Computed values

LaScZrIr2 (I-4m2) by DFT (r2SCAN) => resistivity times mean free path along worst axis 27.5 ×10⁻¹⁶ Ω m²
C4H12FeN10S4 (P-1) by r2SCAN+rVV10 => energy above hull 222 meV/atom, cohesive energy 4.06 eV/atom, density 1.94 g/cm³
Rb2Mg3S4 (Ibam) by r2SCAN+rVV10 => nearest neighbours (Mg–S) 2.42 Å, nearest neighbours (Rb–S) 3.45 Å
SrZrP2 (R3m) by DFT (r2SCAN) => states at the Fermi level per eV per atom of its element (Sr 4d) 0.085, states at the Fermi level per eV per atom of its element (Zr 4d) 0.14, states at the Fermi level per eV per atom of its element (P 3p) 0.12
KNaThCl6 (P-31c) by r2SCAN+rVV10 shifted to the HSE06 gap => onset of direct absorption at 1 per μm 6.79 eV, computed onset above band gap 0.03 eV, onset of direct absorption at 10 per μm 6.94 eV, direct absorption at 589 nm 0.00 per μm, efficiency of an ideal solar cell 0.5 μm thick by direct absorption 0.0 %
USnCl6 (P-31c) by r2SCAN+U => mean Bader basin volume (U) 19.2 Å³, mean Bader basin volume (Sn) 22.3 Å³, mean Bader basin volume (Cl) 33.5 Å³
Sr2La2MgRuO8 (P-1) by DFT (r2SCAN) => computed band gap 0.00 eV
Rb4MgCdSn2 (C2/m) by hybrid DFT (HSE06) => computed band gap 0.53 eV
CoIr2 (C2/m) by DFT (r2SCAN) => computed band gap with spin-orbit coupling 0.00 eV
La2PtGe3 (Fmmm) by DFT (r2SCAN) => energy of formation -1.05 eV/atom
SrCoTeO6 (C2) by r2SCAN + spin-orbit coupling => magnetic anisotropy constant 0.29 MJ/m³, magnetic anisotropy energy 0.22 meV per magnetic atom
Cs2TlAg2Br7 (I4/mmm) by r2SCAN+rVV10 => absorption of a small sphere in water (400 to 700 nm) 8.4 μm²/μm³, absorption of a small sphere in water (700 to 1350 nm) 27 μm²/μm³